SnSi₅C₄Ge₂ in Pm, #6, neutral Si-site vacancy (site 3 of 5), 24-atom supercell / mBEEF / electronic density of states near the Fermi level (within about 0.4 eV) 0.123 states/eV per atom